ωB97M-V//ωB97X-D3(BJ) run on gaseous BrF4, name: bromine tetrafluoride finished: bromine 4p content of the orbital containing the added electron in the relaxed negative ion = 54 %, fluorine 2p content of the orbital containing the added electron in the relaxed negative ion = 45 %, RMS radius of the excess-electron orbital in the relaxed anion = 1.6 angstrom
ωB97M-V//ωB97X-D3(BJ) run on gaseous C2F3Br, name: bromotrifluoroethylene finished: bromine 4p content of the orbital containing the added electron in the relaxed negative ion = 45 %, carbon 2p content of the orbital containing the added electron in the relaxed negative ion = 26 %, carbon 2s content of the orbital containing the added electron in the relaxed negative ion = 16 %, fluorine 2p content of the orbital containing the added electron in the relaxed negative ion = 7 %, weight of the relaxed anion's excess-electron orbital outside the span of the occupied free-atom shells = 4 %, RMS radius of the excess-electron orbital in the relaxed anion = 1.8 angstrom
ωB97M-V//ωB97X-D3(BJ) run on gaseous SF2Br, name: bromodifluorosulfur finished: bromine 4p content of the orbital containing the added electron in the relaxed negative ion = 52 %, sulfur 3p content of the orbital containing the added electron in the relaxed negative ion = 40 %, fluorine 2p content of the orbital containing the added electron in the relaxed negative ion = 8 %, RMS radius of the excess-electron orbital in the relaxed anion = 1.9 angstrom
ωB97M-V//ωB97X-D3(BJ) run on gaseous SnBr2I, name: dibromoiodotin finished: bromine 4p content of the orbital containing the added electron in the relaxed negative ion = 29 %, tin 5s content of the orbital containing the added electron in the relaxed negative ion = 24 %, iodine 5p content of the orbital containing the added electron in the relaxed negative ion = 24 %, tin 5p content of the orbital containing the added electron in the relaxed negative ion = 21 %, RMS radius of the excess-electron orbital in the relaxed anion = 2.5 angstrom